Calculated properties

An O atom (of a hydroxyl; neighbours Ga at 1.94 Å (which has 4 O), Zn at 2.04 Å (4 O), Zn at 2.10 Å (4 O); H at 0.983 Å; 0.98 Å from the defect) at interstitial H (charge -1; as a hydroxyl; nearest metals Ga at 2.3 Å, Zn at 2.4 Å, Zn at 2.6 Å, Zn at 2.7 Å and Zn at 3.0 Å) in amorphous Ga-Zn oxide (Ga:Zn = 1:2) was studied in LAK ΔSCF on r2SCAN geometries (remark: a learned potential made the glass; metals trap two of the electrons, and in HSE06 such forms are almost never as stable as charge +1; includes a lasting rearrangement of the glass; without the cell's charged background, about 0.2 eV higher per unit of positive charge), where its O 1s core-level binding energy shift relative to the O average in the defect-free film equals 2.47 eV.
Within RPBE, a single Pd adatom on Au(100) (remark: the same calculation in r2SCAN+rVV10 missed its lab check on metal adatoms) is found to have an adatom binding energy relative to the free atom (negative = bound) of -2.656 eV.
Within DFT (r2SCAN), barium-doped Hf0.25Zr0.75O2 in the polar Pca2_1 phase, Ba on 6.25% of cation sites with compensating V_O on 3.12% of O sites (zero stress, single Zr23Hf7Ba2O62 SQS, homogeneous polarization switching via Pbcm, O ions crossing the cation planes) (remark: the same calculation in r2SCAN+rVV10 missed its lab check; real films switch at far lower fields) is found to have a homogeneous-switching coercive field from the path's steepest slope, forward of 16.0 MV/cm and an E_c,int from the path's maximum slope, backward direction of 15.9 MV/cm.
A Zn atom (bonded to 4 O; 3.21 Å from the defect) at interstitial H (charge -1; as H on metal; nearest metals Zn at 1.7 Å, Zn at 1.8 Å, Zn at 2.9 Å, Zn at 2.9 Å and In at 3.1 Å) in amorphous In-Ga-Zn oxide (In:Ga:Zn = 5:1:6) was studied in DFT (r2SCAN) (remark: not checked against measurements; a learned potential made the glass; usually not the lowest form at this charge; without the cell's charged background, about 0.2 eV higher per unit of positive charge; with the core hole its sign may differ), where its ΔE_B(Zn 1s, initial state) with respect to the pristine-film Zn average equals -0.09 eV and its initial-state Zn 1s core-level binding energy shift relative to the same atom in the defect-free structure equals -0.06 eV.
gallium at the coincidence-lattice interface between the (110) face of Mo and the (0001) face of Ru (1 solute per 1.05 nm², 15:16 surface unit cell match, twist angle 24.7°, Ru strain 3% and 0.9%) was studied in DFT (r2SCAN) (remark: this method missed its lab check; an idealized interface, with no sites tried inside the Ru), where its Δ(2γ_int) per solute atom in the Rice-Wang model, solute on the Ru fracture surface (negative = embrittling) equals -0.29 eV and its Δ(2γ_int), solute on the Ru fracture surface equals -0.04 J/m².
Within DFT-PBEsol, Ir randomly substituted for Ni in Ni-Al compound NiAl in Pm-3m, No. 221 (2.8 defects per 100 lattice sites, i.e. 6% of the Ni sublattice) is found to have a volumetric mass density of 6.53 g/cm^3 and a volume change relative to the perfect crystal with the same number of lattice sites (uncertainty at least 0.5 percentage points) of 1.5 %.
An O atom (bonded to 2 Ga at 1.81 to 1.85 Å and 2 Zn at 2.18 to 2.27 Å; 3.3 Å from the defect's centre; 3.5 Å into the amorphous InGaZnO4 from the interface) at an O vacancy with added Cl (charge +1; 2.5 Å into the amorphous InGaZnO4 from the interface) in a stack of amorphous SiO2 on an amorphous InGaZnO4 substrate was studied in r2SCAN ΔSCF on HSE06 geometries (remark: atoms' shifts narrowly missed their lab check; one small model of the interface; includes a wider rearrangement of the stack), where its O 1s XPS peak shift toward higher binding energy from the average position inside the amorphous InGaZnO4 before the defect is introduced equals 0.60 eV.
Within DFT-PBEsol, the band of the C-C stretch of CH bonded to two C and Ru (the 3rd highest in wavenumber of 5 such; one mode per cell) at the reacting site after the step RuCp2 → Ru(C5H5)* + C5H5* on bare Ru(0001) (1.0 nm² cell) (remark: not checked against measurements; the product may have lower forms) is found to have a surface-normal component of the infrared intensity per cell of 4.0 km/mol.